HSE gives Zr4ON (C2/c, #15) a calculated bandgap energy of 0.00 eV.
r²SCAN gives Sc2V3Ge4 (Pnma, #62) a calculated bandgap energy of 0.00 eV.
HSE predicts that Ba2CdSi2O7 (P-42_1m, #113) has a calculated bandgap energy of 5.05 eV.
r²SCAN gives CdH2P2O7 (C2/c, #15) a calculated bandgap energy of 5.28 eV.
HSE predicts that Sr2PdBr (P2_1/m, #11) has a calculated bandgap energy of 0.00 eV.
HSE predicts that Rb2NdErTe4 (P2/m) (remark: 4f levels left out) has a calculated bandgap energy of 1.89 eV.
HSE gives K2SrZn2H8 (R-3m, #166) a calculated bandgap energy of 4.95 eV.
HSE gives Cu3MnCr8Se16 (R3m, #160) a calculated bandgap energy of 0.00 eV.
HSE predicts that Na4Ag3PbF12 (Im-3, #204) has a calculated bandgap energy of 3.05 eV.
HSE predicts that IrPSe (P2_13, #198) has a calculated bandgap energy of 2.26 eV.
HSE predicts that CsPdSe (C2/m, #12) has a calculated bandgap energy of 0.00 eV.
HSE gives LiGa(SeO3)2 (I-42d) a calculated bandgap energy of 6.12 eV.
HSE predicts that UHSI (R3m) has a calculated bandgap energy of 2.39 eV.
HSE predicts that LuFePoO6 (P-31c, #163) has a calculated bandgap energy of 2.71 eV.
HSE gives Rb2CdI2Cl2 (Ama2) a calculated bandgap energy of 4.50 eV.
HSE predicts that Mg4SnSe6 (Cc, #9) has a calculated bandgap energy of 2.68 eV.